DFT results

Task: estimate the r2SCAN molecular dynamics result for the Mg PKA in MgO (Fm-3m) (primary knock-on atom with 6 bonds to oxygen, 0 K simulation cell of 184 atoms, launched roughly 3° off [111] and 52° from head-on toward a bonded neighbor, launch line passing 0.2 Å from the oxygen atom 3.6 Å ahead) (remark: this method missed its lab check in oxides).
Answer: threshold displacement energy for any permanent damage 64.5 eV and threshold displacement energy for Frenkel pair formation (not necessarily involving the struck atom) 64.5 eV